{"compound": "MeSH adsorbed on Ru(0001), with a full layer of H in fcc hollows", "system": "undissociated, 0.99 molecules/nm²", "method": "r2SCAN+rVV10", "shortest bond from adsorbate S to surface Ru [Å]": 2.71, "largest change in S-C bond length on adsorption [Å]": -0.005, "largest change in S-H bond length on adsorption [Å]": 0.005, "largest change in C-H bond length on adsorption [Å]": 0.002}
{"compound": "adsorbate-free GaAs(111)A in its (2×2) phase", "system": "neutral C atom on As's site, in-plane supercell area 1.66 nm²", "method": "rev-vdW-DF2//r2SCAN+rVV10", "remark": "r2SCAN+rVV10 missed its lab check; a carrier lies partly on the slab's underside", "segregation energy from the sixth atomic layer to the second atomic layer (a fourfold site) (negative if favourable) [eV]": 0.07, "segregation energy from the sixth atomic layer to the second atomic layer (a threefold site) (negative if favourable) [eV]": 0.69, "segregation energy from the sixth atomic layer to the fourth atomic layer (negative if favourable) [eV]": 0.15}
{"compound": "Al replacing Hf in the TaN(001) / a-HfO2 / TaN(001) stack", "system": "interface #1, 2.4 Å from the electrode's outermost atomic layer, first shell of 1 N and 6 O, 8.0×10¹³/cm²", "method": "LAK", "remark": "one site in one model; includes another atom's leaving its site", "number of Bader electrons that the electrode gains from the defect": 1.22, "Bader charge of the Al atom [e]": 2.56}
{"compound": "HfO2, tetragonal, S.G. P42/nmc, 18.8% of cation sites occupied by Sn", "system": "stress-free, Hf26Sn6O64 SQS supercell, one configuration", "method": "DFT (LDA)", "remark": "not checked against measurements; the tetragonal cell is distorted, and is tetragonal only on average", "shortest edge of the pseudocubic cell [Å]": 5.016, "middle edge of the pseudocubic cell [Å]": 5.029, "longest edge of the pseudocubic cell [Å]": 5.166}
{"compound": "gaseous FeCp(SiH3)(CO)⁺", "system": "doublet, rearranged, cation of: carbonyl(cyclopentadienyl)(silyl)iron", "method": "r2SCAN-D4//ωB97X-D3(BJ)", "remark": "a ground state's spin is unsure", "electronic energy of the quartet relative to the doublet [eV]": 0.79}
{"compound": "a-Si3N4 surface bearing 4.3 NH2 groups and 4.3 NH groups per nm²", "system": "reaction N-H* + HfCl4 → N-HfCl3* + HCl at a full inhibitor layer of benzotriazole (bound by benzotriazole + NH2* → C6H4N3* + NH3; 3.4 per nm²), in-plane cell area 1.16 nm²", "method": "ωB97M-V//r2SCAN+rVV10", "remark": "not checked against measurements; its edge-sharing tetrahedra may be unusually reactive; one patch of a glass that a learned potential made; the slab has a lower form", "reaction energy (from the separated reactants to the separated products) [eV]": 0.31}
{"compound": "w-Al0.75Sc0.25N:Gd with Gd at 16.7% of cation sites", "system": "stress-free, Al28Sc12Gd8N48 SQS supercell, one configuration", "method": "DFT-PBEsol", "longitudinal sound speed along c at open circuit [km/s]": 7.13}
{"compound": "Mo(110)-(2×1)-O (θ = 1/2, 3-fold hollow sites)", "system": "C atom (bonded to 2 H, N and C) of intact adsorbed BuNH2, areal coverage of 0.89 per square nanometer", "method": "PBEsol ΔSCF on r2SCAN+rVV10 geometries", "remark": "not checked against measurements", "core-level C 1s binding-energy shift (relative to C bonded to 2 H, N and C in gaseous BuNH2, after adding the adsorbate-free surface's work function) [eV]": -0.31}
{"compound": "gas-phase reaction AlH3(NEtMe2) + H2O → AlH2(OH)(NEtMe2) + H2", "method": "r2SCAN-D4//PBE0-D3(BJ)", "remark": "not checked against measurements; the barrier from the reactants' complex may be much higher", "activation enthalpy at 298 K (one step, from separated reactants) [kJ/mol]": 14.4}
{"compound": "Si(100)-2×1:H, with a single H on every dimer atom", "system": "reaction Si-H* + Hf(NMe2)4 → Si-NMe2* + HfH(NMe2)3 (Hf(NMe2)4 = tetrakis(dimethylamido)hafnium) at a full inhibitor layer of butylphosphonic acid (bound by BuPO3H2 + H* → PC4H10O3* + H2; 5.1 per nm²), in-plane cell area 1.18 nm²", "method": "optB88-vdW//r2SCAN+rVV10", "remark": "not checked against measurements; a surface atom is drawn up, over an unknown barrier; from a constrained structure, not a true saddle; other bonds change too", "transition-state energy (relative to the separated reactants) [eV]": 4.62, "activation barrier (from the adsorbed state) [eV]": 5.60}
{"compound": "4H-SiC(000-1) with H on all other sites", "system": "reaction Cl* + H* → HCl(g) (recombinative desorption) at two neighbouring top atoms (C-Cl and C-H), in-plane supercell area 0.98 nm²", "method": "rev-vdW-DF2//r2SCAN+rVV10", "remark": "r2SCAN+rVV10 missed its lab check on barriers; its electronic state is in doubt; the saddle may be that of another motion", "activation barrier [eV]": 3.47, "reverse barrier (from an intermediate) [eV]": 0.01}
{"compound": "germanium-I", "system": "substitutional Ti impurity, total spin moment of 1 μB in the -1 charge state and 2 μB in the -2 charge state, with a metastable structure in the -1 charge state", "method": "DFT-HSE06", "remark": "it has rearranged away from the named sites; a lower state was found; one charge would lose its carrier to a band; this level is far from its measurements; such values missed their lab check", "relaxation energy (charge -1, from the geometry of charge -2) [eV]": 0.07, "Huang Rhys factor (charge -1, from the geometry of charge -2)": 5.6, "effective phonon energy (charge -1, along the -1/-2 configuration coordinate) [meV]": 12, "relaxation energy (charge -2, from the geometry of charge -1) [eV]": 0.07, "Huang Rhys factor (charge -2, from the geometry of charge -1)": 5.8, "effective phonon energy (charge -2, along the -1/-2 configuration coordinate) [meV]": 12}
{"compound": "α-aluminum(III) oxide", "system": "C in an interstitial position, charge +3, spin 1/2, about C1 symmetry, nucleus: O with 1 C at 1.37 Å and 3 Al at 1.95 to 2.24 Å, 1.37 Å from the atom with the most spin", "method": "r2SCAN on HSE06 geometries", "remark": "a lower, rearranged state exists", "quadrupole coupling eQVzz/h of ¹⁷O [MHz]": -7.90, "net spin on the atom (in its Voronoi cell) [electrons]": 0.070}
{"compound": "bare Ir(111) slab", "system": "O atom (bonded to 3 Ir of the surface) of adsorbed atomic O, areal coverage of 0.98 per square nanometer", "method": "PBEsol ΔSCF on r2SCAN+rVV10 geometries", "core-level O 1s binding energy (from the Fermi level, calibrated to one measured line) [eV]": 530.53}
{"compound": "a-InGaZnO4 (low density, 5.53 g/cc)", "system": "Zn atom (with a share of the trapped electrons; neighbours O at 1.95 Å; H at 1.67 Å; nearest metal In at 2.56 Å; 1.22 Å from the defect) at an O vacancy holding one H (charge -1; as H on metal; the missing O was bonded to 1 In and 2 Zn; nearest metals Zn at 1.2 Å, In at 1.9 Å, Zn at 2.1 Å, Ga at 3.1 Å and Zn at 3.7 Å)", "method": "DFT-r2SCAN", "remark": "not checked against measurements; a learned potential made the glass; metals trap two of the electrons, and in HSE06 such forms are almost never as stable as charge +1; includes a lasting rearrangement of the glass; without the cell's charged background, about 0.2 eV higher per unit of positive charge; with the core hole its sign may differ", "initial-state Zn 1s binding-energy shift (relative to its element's mean in the defect-free film) [eV]": 1.41, "initial-state Zn 1s binding-energy shift (relative to the same atom without the defect) [eV]": 1.17}
{"compound": "ionizing collision of an electron with a free VBr4 molecule producing VBr3 + Br⁺ + 2e", "method": "ωB97M-V//ωB97X-D3(BJ)", "remark": "not checked against measurements; unsure, as CCSD(T) disagrees", "thermochemical threshold energy at 0 K [eV]": 13.82}